Calculated properties

1. Ga-site Fe near the a-SiO$_2$/a-InGaZnO$_4$ interface, distance from interface 1 into the amorphous InGaZnO$_4$: 2.6 Å: TASK (remark: one site in one model; one charge is only metastable; the glass itself may hold the carrier) ε(+2/+1) − E$_{VBM}$, a-InGaZnO$_4$ -0.40 eV, ε(+1/0) − E$_{VBM}$, a-InGaZnO$_4$ -0.02 eV
2. O vacancy with added N near the amorphous Al$_2$O$_3$/amorphous InGaZnO$_4$ interface, distance from interface 1 into the amorphous InGaZnO$_4$: 6.4 Å: HSE06 hybrid DFT (remark: one site in one model; the passivant doesn't stay bonded at the defect; includes a wider rearrangement of the stack; an unsure charge correction; its depth differs with its charge; this method missed its lab check) ε(+5/+3) − E$_{VBM}$, a-InGaZnO$_4$ 1.33 eV